First-principles data

[r2SCAN+rVV10] RuO₄ on the hydroxylated (0001) surface of hexagonal La₂O₃ carrying 10.0 OH groups per nm², intact molecule, surface coverage 0.83 nm^-2 (remark: one of several forms of this termination; the surface is metastable, as it has a lower form): shortest bond length between an O atom of the adsorbate and an La atom of the surface = 2.72 Å, minimum H-bond length, surface O-H···O (H···acceptor distance) = 2.13 Å, largest adsorption-induced change in Ru-O bond length = 0.070 Å
[r2SCAN+rVV10] titanium-doped Hf₀.₅Zr₀.₅O₂ in the polar Pca2_1 phase, Ti on 12.5% of cation sites, (111) film, 0% epitaxial strain, one Hf₁₄Zr₁₄Ti₄O₆₄ SQS supercell: ECN of O = 3.3, mean bond length around O = 2.113 Å
[HSE06-D3(BJ)//r2SCAN+rVV10] glassy HfOF₂, reaction Hf* + 4 F* + Al(CH3)3(g) → Hf vacancy + HfF3(CH3)(g) + AlF(CH3)2(g) at a top Hf atom (originally bonded to 6 F), A = 1.39 nm² per surface cell (remark: r2SCAN+rVV10 missed its lab check on which materials etch; one site of one small amorphous model): total reaction energy per atom removed = 2.66 eV
[RPBE-D3//r2SCAN+rVV10] HBr adsorbed on bare wurtzite ZnO(10-10), coverage 0.75 per nm², reacted: split into Br (on Zn) and H (on O), 1 Br-H bond opened (remark: not checked against measurements; other products may be lower): ΔE_ads, reactive, from the gas phase (exothermic < 0) = -2.32 eV
[PBEsol on r2SCAN geometries] NiSi2 (Fm-3m), slip by 1/2[1-10] on (111), between atomic planes 1.52 Å apart, under 2% compressive biaxial strain in the plane (remark: not checked against measurements; the true top may lie between two points): γ_usf, relaxed parallel as well as perpendicular to the slip plane = 769 mJ/m²
[CCSD(T)//ωB97X-D3(BJ)] the gas-phase dissociation InClI2 → InClI + I (remark: not checked against measurements): bond dissociation energy at 0 K = 2.56 eV
[RPBE] GaN (P63mc), wurtzite structure, in tension along [10-10], other stresses relaxed: σ_true at 15% tensile strain = 30.1 GPa, σ_true at 16.5% tensile strain = 30.7 GPa, σ_true at 17% tensile strain = 30.6 GPa, σ_true at 17.5% tensile strain = 30.5 GPa, σ_true at 18.1% tensile strain = 30.0 GPa, σ_true at 18.8% tensile strain = 29.1 GPa
[HSE06] 4H-SiC, O–vacancy defect pair (O_C–Vac_C), 4H polytype, charge +1, spin 1/2, on the hexagonal site of C and the quasi-cubic site of C, about Cs symmetry, nucleus: Si with 3 C at 1.87 to 1.91 Å and 1 Si at 2.62 Å, with the most spin, mean of 2 alike (remark: the isotropic part lacks core polarization): ²⁹Si A-tensor principal component of least magnitude = -189 MHz, middle principal silicon-29 HFC value by magnitude = -192 MHz, largest-magnitude principal value of the ²⁹Si hyperfine tensor = -281 MHz